crystal & case & theory & remark & result \\
\hline
amorphous Ta$_{2}$O$_{5}$ surface with an OH density of 4.7 nm⁻² & reaction O-H* + MoO2Cl2 → O-MoO2Cl* + HCl, A = 1.27 nm², P = 10 Pa & transition-state theory on ωB97M-V//r2SCAN+rVV10 & r2SCAN+rVV10 missed its lab check on sticking probabilities; a higher saddle may lie on the way; a lower path may exist; a proton moves first, over the path's highest saddle; includes a surface proton's move; one patch of a glass that a learned potential made; other bonds change too; the slab has a lower form; with estimated vibrations & Arrhenius activation energy of the reaction from the adsorbed state (250 °C) 0.42 eV; log10 of the rate constant of the reaction from the adsorbed state in s⁻¹ (250 °C) 8.8 \\
amorphous SiO$_{2}$ surface with an OH density of 4.1 nm⁻² & reaction O-H* + CoCp2 → O-Co(C5H5)* + CpH (CoCp2 = bis(cyclopentadienyl)cobalt) at a full inhibitor layer of acetic acid (bound by AcOH + OH* → C2H3O2* + H2O; 3.4 per nm²), A = 1.45 nm², P = 10 Pa & transition-state theory on r2SCAN+rVV10 & not checked against measurements; an unconfirmed saddle; one patch of a glass that a learned potential made; the slab has a lower form; with estimated vibrations & Arrhenius activation energy of the reaction from the adsorbed state (250 °C) 1.50 eV; log10 of the prefactor of the reaction from the adsorbed state in s⁻¹ (250 °C) 10.9; log10 of the rate constant of the reaction from the adsorbed state in s⁻¹ (250 °C) -3.6; log10 of the reverse rate constant in s⁻¹ (250 °C) 10.1; log10 of the reaction probability per collision (250 °C) -15.0 \\
clean TiN(100) & reaction Mo(NtBu)2(NMe2)2 → Mo(NtBu)2(NMe2)* + NMe2* (Mo(NtBu)2(NMe2)2 = bis(tert-butylimido)bis(dimethylamido)molybdenum) at a full inhibitor layer of butanethiol (bound by BuSH → C4H9S* + ½ H2; 5.6 per nm²), A = 1.78 nm², P = 10 Pa & transition-state theory on optB88-vdW//r2SCAN+rVV10 & not checked against measurements; a surface atom is drawn up, over an unknown barrier; from a constrained structure, not a true saddle; its electronic state is in doubt; the reference layer relaxed to a lower form; with estimated vibrations & Arrhenius activation energy of the reaction from the adsorbed state (250 °C) 6.05 eV; log10 of the rate constant of the reaction from the adsorbed state in s⁻¹ (250 °C) -49.7; log10 of the reaction probability per collision (250 °C) -62.5 \\
pristine Ru(0001) & reaction HfCp2Me2 → C12H15Hf* + H* (by C-H scission; HfCp2Me2 = bis(cyclopentadienyl)dimethylhafnium) at a full inhibitor layer of pyridine (bound by pyridine → pyridine*; 2.5 per nm²), less one molecule per cell,, A = 1.57 nm², P = 10 Pa & transition-state theory on rev-vdW-DF2//r2SCAN+rVV10 & not checked against measurements; with estimated vibrations & Arrhenius activation energy of the reaction from the adsorbed state (250 °C) 0.47 eV; log10 of the rate constant of the reaction from the adsorbed state in s⁻¹ (250 °C) 8.6; log10 of the reverse rate constant in s⁻¹ (250 °C) 3.7; log10 of the reaction probability per collision (250 °C) 0.0 \\
bare W(110) & reaction Mo(CO)6 → Mo(CO)5* + CO* at a full inhibitor layer of iodoethane (bound by EtI → C2H4* + I* + ½ H2; 2.7 per nm²), 1.48 nm² cell, gas at 10 Pa & transition-state theory on rev-vdW-DF2//r2SCAN+rVV10 & not checked against measurements; from a constrained structure, not a true saddle; the inhibitors move aside, over an unknown barrier; the top may be a constrained point on the way into the layer; with estimated vibrations & Arrhenius activation energy of the reaction from the adsorbed state (250 °C) 0.60 eV; log10 of the rate constant of the reaction from the adsorbed state in s⁻¹ (250 °C) 4.2; log10 of the reverse rate constant in s⁻¹ (250 °C) 0.3; log10 of the forward rate per site in s⁻¹, ignoring the reverse reaction (250 °C) -5.6 \\
amorphous Al$_{2}$O$_{3}$ surface with an OH density of 7.2 nm⁻² & reaction [C6H6N]* + MoOCl4 → Cl* + [C6H6N]MoOCl3 at a full inhibitor layer of aniline (bound by aniline + OH* → C6H6N* + H2O; 4.5 per nm²), less one molecule per cell,, A = 1.11 nm², P = 10 Pa & transition-state theory on optB88-vdW//r2SCAN+rVV10 & not checked against measurements; from a constrained structure, not a true saddle; one patch of a glass that a learned potential made; the slab has a lower form; with estimated vibrations & Arrhenius activation energy of the reaction from the adsorbed state (400 °C) 0.85 eV; log10 of the rate constant of the reaction from the adsorbed state in s⁻¹ (400 °C) 6.9; log10 of the reaction probability per collision (400 °C) -1.5 \\
a-Si$_{3}$N$_{4}$ surface bearing 4.3 NH$_{2}$ groups and 4.3 NH groups per nm² & reaction [C4H11N]* + MoO2Cl2 → [C4H11N]·MoO2Cl2 at a full inhibitor layer of butylamine (bound by BuNH2 → C4H11N*; 1.7 per nm²), A = 1.16 nm², P = 10 Pa & transition-state theory on rev-vdW-DF2//r2SCAN+rVV10 & not checked against measurements; an unconfirmed saddle; its edge-sharing tetrahedra may be unusually reactive; one patch of a glass that a learned potential made; the slab has a lower form; with estimated vibrations & Arrhenius activation energy of the reaction from the adsorbed state (400 °C) 0.79 eV; log10 of the rate constant of the reaction from the adsorbed state in s⁻¹ (400 °C) 7.3; log10 of the reverse rate constant in s⁻¹ (400 °C) 9.5; log10 of the reaction probability per collision (400 °C) 0.0 \\
amorphous HfO2 with 6.7 OH per nm² & reaction O-H* + Ru(tmm)(CO)3 → O-Ru(CO)3(tmm·H)* (Ru(tmm)(CO)3 = tricarbonyl(trimethylenemethane)ruthenium) at a full inhibitor layer of 3-hexyne (bound by hexyne + H* → C6H11*; 2.5 per nm²), 1.19 nm² cell, gas at 10 Pa & transition-state theory on optB88-vdW//r2SCAN+rVV10 & not checked against measurements; one patch of a glass that a learned potential made; with estimated vibrations & Arrhenius activation energy of the reaction from the adsorbed state (250 °C) 2.62 eV; log10 of the rate constant of the reaction from the adsorbed state in s⁻¹ (250 °C) -13.4; log10 of the reverse rate constant in s⁻¹ (250 °C) 1.4; log10 of the forward rate per site in s⁻¹, ignoring the reverse reaction (250 °C) -20.3 \\
amorphous TiO2 with 4.1 OH per nm² & reaction O-H* + Ru(EtCp)(dmpd) → O-Ru(EtCp)* + Hdmpd (Ru(EtCp)(dmpd) = (2,4-dimethylpentadienyl)(ethylcyclopentadienyl)ruthenium), 1.46 nm² cell, gas at 10 Pa & transition-state theory on HSE06-D3(BJ)//r2SCAN+rVV10 & r2SCAN+rVV10 missed its lab check on sticking probabilities; a lower path may exist; one patch of a glass that a learned potential made & Arrhenius activation energy of the reaction from the adsorbed state (250 °C) 0.95 eV; log10 of the rate constant of the reaction from the adsorbed state in s⁻¹ (250 °C) 2.6; log10 of the reverse rate constant in s⁻¹ (250 °C) 7.5; log10 of the forward rate per site in s⁻¹, ignoring the reverse reaction (250 °C) 2.6 \\
pristine Cu(111) & reaction [C5H4N]* + Ru(tmm)(CO)3 → [C5H4N]Ru(tmm)(CO)2* + CO (Ru(tmm)(CO)3 = tricarbonyl(trimethylenemethane)ruthenium) at a full inhibitor layer of pyridine (bound by pyridine → C5H4N* + ½ H2; 4.7 per nm²), A = 1.48 nm², P = 10 Pa & transition-state theory on r2SCAN+rVV10 & not checked against measurements; from a constrained structure, not a true saddle; with estimated vibrations & Arrhenius activation energy of the reaction from the adsorbed state (250 °C) 3.45 eV; log10 of the prefactor of the reaction from the adsorbed state in s⁻¹ (250 °C) 13.0; log10 of the rate constant of the reaction from the adsorbed state in s⁻¹ (250 °C) -20.2; log10 of the reaction probability per collision (250 °C) -34.1 \\
bare WC(0001), ending in W & reaction MoCl5 → MoCl4* + Cl* at a full inhibitor layer of aniline (bound by aniline → C6H6N* + ½ H2; 3.4 per nm²), less one molecule per cell,, A = 0.88 nm², P = 10 Pa & transition-state theory on r2SCAN+rVV10 & not checked against measurements; from a constrained structure, not a true saddle; the true top may be higher; with estimated vibrations & Arrhenius activation energy of the reaction from the adsorbed state (400 °C) 0.59 eV; log10 of the prefactor of the reaction from the adsorbed state in s⁻¹ (400 °C) 13.2; log10 of the rate constant of the reaction from the adsorbed state in s⁻¹ (400 °C) 8.8; log10 of the reverse rate constant in s⁻¹ (400 °C) 11.0; log10 of the forward rate per site in s⁻¹, ignoring the reverse reaction (400 °C) 4.1 \\